{"compound": "CHF3 on O-terminated TiN(111), with 1 ML O in the next-layer N sites and 1/3 of the O atoms capped by H", "system": "coverage 1.08 per nm², intact", "method": "rev-vdW-DF2", "remark": "not checked against measurements; an idealized termination", "adsorption energy (negative if bound) [eV]": -0.34}
{"compound": "SiO2/4H-SiC stack with (0001) and (000-1) interfaces (model 4)", "system": "C dangling bond (backed by three Si, a C adatom on the hollow site) (charge 0; spin moment 1 μB; 0.4 Å into the amorphous SiO2 from the interface at the Si face (0001) of 4H-SiC; nearest its centre are C at 0.0 Å, Si at 2.0 Å and Si at 2.0 Å) in a stack", "method": "PBEsol on HSE06 geometries", "remark": "atoms' shifts narrowly missed their lab check; one small model of the interface", "initial-state Si 2p binding-energy shift caused by the defect (one atom 3.6 Å from the defect's centre) [eV]": -0.11, "initial-state O 1s binding-energy shift caused by the defect (one atom 3.7 Å from the defect's centre) [eV]": -0.02, "initial-state Si 2p binding-energy shift caused by the defect (one atom 3.7 Å from the defect's centre) [eV]": -0.01, "initial-state Si 2p binding-energy shift caused by the defect (mean over 2 atoms 3.8 Å from the defect's centre) [eV]": 0.00}
{"compound": "Al-terminated L12 Al3Sc(100) under a thin melt-quenched TiN layer", "system": "layer of 43 atoms per nm², mean of 2 samples, 134 Å² surface cell", "method": "PBEsol + Boltzmann transport", "remark": "the same calculation in r2SCAN missed its lab check on pure metals; a learned potential made the layer; so thin a layer can crystallize, which makes the result depend on the cell", "diffuseness 1 - p of electron scattering (share of drift momentum lost, 0 if specular)": 0.817, "added resistivity times thickness per surface of a thick film [μΩ cm nm]": 21.73}
{"compound": "layered hexagonal (held flat) AlN with Zn on 25% of the cation sites and Ti on 25% of the cation sites", "system": "stress-free, one quasi-random Al24Zn12Ti12N48 cell", "method": "DFT-LDA", "remark": "not checked against measurements", "lattice constant a [Å]": 3.347, "lattice constant c [Å]": 4.229}
{"compound": "OH⁻ + BCl fragmentation channel in DEA to gaseous BCl(OH)", "method": "B2GP-PLYP-D3(BJ)//ωB97X-D3(BJ)", "remark": "not checked against measurements", "thermochemical threshold energy at 0 K [eV]": 2.96}
{"compound": "Mg–P pair (neutral atoms, isolated)", "system": "lowest electronic state found, classical scattering by the repulsive part of the potential, by centre-of-mass energy", "method": "scalar-relativistic LDA", "remark": "not checked against measurements", "momentum-transfer cross section (at 100 eV) [Å²]": 2.57, "momentum-transfer cross section (at 300 eV) [Å²]": 1.39, "momentum-transfer cross section (at 1000 eV) [Å²]": 0.633, "momentum-transfer cross section (at 3000 eV) [Å²]": 0.249}
{"compound": "AlB2-type ScB2", "space_group": "P6/mmm", "system": "r2SCAN structure", "method": "HSE", "mean Fermi velocity [×10⁵ m/s]": 7.81}
{"compound": "gas-phase reaction GaBr3 → GaBr2 + Br", "method": "ωB97M-V//PBE0-D3(BJ)", "remark": "not checked against measurements", "bond dissociation enthalpy at 298 K [kJ/mol]": 327.6, "Gibbs energy of reaction at 298 K and 1 bar [kJ/mol]": 285, "Gibbs energy of reaction at 500 K and 1 bar [kJ/mol]": 255, "Gibbs energy of reaction at 700 K and 1 bar [kJ/mol]": 225}
{"compound": "(0001)-oriented Ru with a (2×2) superstructure of hcp-bound O (one O per four surface Ru atoms)", "system": "HfCl4 adsorbed, 1.01 nm² cell", "method": "r²SCAN+rVV10", "change in the cell's dipole moment on adsorption (positive if its positive end points outward) [e Å]": -0.10, "change in work function on adsorption [eV]": 0.16, "zero-point correction to the adsorption energy [eV]": 0.01, "harmonic entropy of adsorption (250 °C, 1 bar) [J/(mol K)]": -173}
{"compound": "electron-impact dissociative attachment of IrHCl gas forming IrH and Cl⁻", "method": "ωB97M-V//ωB97X-D3(BJ)", "remark": "not checked against measurements", "thermochemical threshold energy at 0 K [eV]": -0.18}
{"compound": "amorphous InGaZnO_x (In/Ga/Zn molar ratio 2/1/1)", "system": "O atom (bonded to 1 In, 1 Ga and 1 Zn; to 2 In, 1 Ga and 1 Zn without the defect; 3.20 Å from the defect) at an O vacancy (charge 0; the missing O was bonded to 3 In and 1 Zn; nearest metals In at 1.8 Å, In at 2.0 Å, Zn at 2.1 Å, In at 2.6 Å and Ga at 3.3 Å)", "method": "r²SCAN", "remark": "such values missed their lab check; a learned potential made the glass", "quadrupole coupling C_Q of ¹⁷O [MHz]": -3.39, "field-gradient asymmetry η": 0.17}
{"compound": "O vacancy near the amorphous HfO2/amorphous InGa3Zn2O8 interface", "system": "5.8 Å into the amorphous HfO2 from interface 1, at a site bonded to 4 Hf", "method": "r²SCAN", "remark": "one site in one model; shallow levels aren't counted; a lower structure may be missing", "stable charge across the gap of amorphous InGa3Zn2O8 [e]": 2}